Simulation summary

Task: estimate the r2SCAN+D3(BJ) result for Hf5S6Te4 (P3m1).
Answer: E_f -1.51 eV atom⁻¹